DFT results

We ran ωB97M-V//ωB97X-D3(BJ) on the gas-phase dissociative ionization e⁻ + GaH2Ph → GaHPh + H⁺ + 2 e⁻ (remark: not checked against measurements) and found that its thermochemical threshold energy at 0 K is 16.91 eV.
We ran r2SCAN-D4//ωB97X-D3(BJ) on the gas-phase dissociative electron attachment e⁻ + GaMe(Me-amd) → Ga(Me-amd) + CH3⁻ (Me-amd: N,N'-dimethylacetamidinato) (remark: not checked against measurements) and found that its thermochemical threshold energy at 0 K is 1.43 eV.
We ran r2SCAN-D4//ωB97X-D3(BJ) on C2HF3⁺ formation from gas-phase CH2FCF2 (e⁻ + CH2FCF2 → C2HF3⁺ + H + 2e⁻) (parent molecule: 1,1,2-trifluoroethyl radical) (remark: not checked against measurements) and found that its thermochemical threshold energy at 0 K is 11.62 eV.
We ran PBE0-D3(BJ)//ωB97X-D3(BJ) on the electron-induced loss of a singly charged fluorine cation from gas-phase CHFClI leaving neutral CHClI and 2 free electrons and found that its thermochemical threshold energy at 0 K is 21.83 eV.
We ran B2GP-PLYP-D3(BJ)//ωB97X-D3(BJ) on the electron-induced heterolytic dissociation C2HF5 → CF3⁻ + CHF2⁺ in the gas phase (parent molecule: pentafluoroethane) (remark: not checked against measurements) and found that its thermochemical threshold energy at 0 K is 10.99 eV.
When the gas-phase dissociative electron attachment e⁻ + MoOCl4 → MoOCl3 + Cl⁻ is calculated with PBE0-D3(BJ)//ωB97X-D3(BJ) (remark: not checked against measurements), the thermochemical threshold energy at 0 K is -1.48 eV.
When the Cl-loss channel forming WF3⁻ in DEA to gaseous WF3Cl is calculated with PBE0-D3(BJ)//ωB97X-D3(BJ) (remark: not checked against measurements; a ground state's spin is unsure), the thermochemical threshold energy at 0 K is 2.62 eV.
When the gas-phase ion-pair formation e⁻ + InBr3(NHMe2) → InBr3⁻ + HNMe2⁺ + e⁻ is calculated with r2SCAN-D4//ωB97X-D3(BJ) (remark: not checked against measurements), the thermochemical threshold energy at 0 K is 6.82 eV.
We ran r2SCAN-D4//ωB97X-D3(BJ) on the gas-phase dissociative ionization e⁻ + PH2(NHMe) → PH2 + NHMe⁺ (rearranged) + 2 e⁻ (remark: not checked against measurements) and found that its thermochemical threshold energy at 0 K is 8.95 eV.
When the gas-phase dissociative electron attachment e⁻ + HfCl3(StBu) → HfCl3 + StBu⁻ is calculated with PBE0-D3(BJ)//ωB97X-D3(BJ) (remark: not checked against measurements), the thermochemical threshold energy at 0 K is 2.00 eV.
When the S-loss channel forming S2⁻ in DEA to gaseous S3 (parent molecule: trisulfur) is calculated with PBE0-D3(BJ)//ωB97X-D3(BJ) (remark: not checked against measurements), the thermochemical threshold energy at 0 K is 0.98 eV.
We ran r2SCAN-D4//ωB97X-D3(BJ) on the gas-phase dissociative ionization e⁻ + GaF3(thf) → GaF3⁺ + THF + 2 e⁻ (thf: tetrahydrofuran) (remark: not checked against measurements) and found that its thermochemical threshold energy at 0 K is 14.93 eV.
We ran CCSD(T)//ωB97X-D3(BJ) on H⁻ formation from gaseous WHCl3 by electron-induced ion-pair dissociation, leaving WCl3⁺ (remark: not checked against measurements; a ground state's spin is unsure) and found that its thermochemical threshold energy at 0 K is 10.33 eV.
When the gas-phase dissociative ionization e⁻ + ClF3 → ClF2⁺ + F + 2 e⁻ is calculated with PBE0-D3(BJ)//ωB97X-D3(BJ) (remark: not checked against measurements), the thermochemical threshold energy at 0 K is 12.79 eV.
When the gas-phase ion-pair formation e⁻ + WOCl4(OMe2) → WCl4(OMe2)⁺ + O⁻ + e⁻ is calculated with ωB97M-V//ωB97X-D3(BJ) (remark: not checked against measurements), the thermochemical threshold energy at 0 K is 11.82 eV.
We ran B2GP-PLYP-D3(BJ)//ωB97X-D3(BJ) on the gas-phase dissociative ionization e⁻ + SiBr(OMe)2 → Si(OMe)2 + Br⁺ + 2 e⁻ (remark: not checked against measurements) and found that its thermochemical threshold energy at 0 K is 13.73 eV.
When the gas-phase dissociative ionization e⁻ + BCpCl2 → BCl2 + Cp⁺ + 2 e⁻ is calculated with CCSD(T)//ωB97X-D3(BJ) (remark: not checked against measurements), the thermochemical threshold energy at 0 K is 12.08 eV.
We ran PBE0-D3(BJ)//ωB97X-D3(BJ) on the gas-phase ion-pair formation e⁻ + Ru(allyl)Br(CO) → Ru(allyl)(CO)⁺ + Br⁻ + e⁻ (remark: not checked against measurements) and found that its thermochemical threshold energy at 0 K is 7.23 eV.
We ran CCSD(T)//ωB97X-D3(BJ) on Al⁻ formation from gaseous Al(OSiH3) by electron attachment with loss of neutral SiH3O (remark: not checked against measurements) and found that its thermochemical threshold energy at 0 K is 5.56 eV.
When the gas-phase ion-pair formation e⁻ + Sn(nBu)Cl2 → Sn(nBu)Cl⁺ + Cl⁻ + e⁻ is calculated with r2SCAN-D4//ωB97X-D3(BJ) (remark: not checked against measurements), the thermochemical threshold energy at 0 K is 6.88 eV.
When the gas-phase dissociative electron attachment e⁻ + SnCl(OMe) → Sn(OMe) + Cl⁻ is calculated with CCSD(T)//ωB97X-D3(BJ) (remark: not checked against measurements), the thermochemical threshold energy at 0 K is 0.64 eV.
When the gas-phase dissociative electron attachment e⁻ + Pt(cod) → Pt⁻ + cod (cod: 1,5-cyclooctadiene) is calculated with ωB97M-V//ωB97X-D3(BJ) (remark: not checked against measurements), the thermochemical threshold energy at 0 K is 0.49 eV.
We ran ωB97M-V//ωB97X-D3(BJ) on the gas-phase dissociative ionization e⁻ + AlMe2F → AlMe2 + F⁺ + 2 e⁻ (remark: not checked against measurements) and found that its thermochemical threshold energy at 0 K is 24.40 eV.
When the gas-phase dissociative ionization e⁻ + GeHMeCl2 → GeHCl2 + CH3⁺ + 2 e⁻ is calculated with CCSD(T)//ωB97X-D3(BJ) (remark: not checked against measurements), the thermochemical threshold energy at 0 K is 13.25 eV.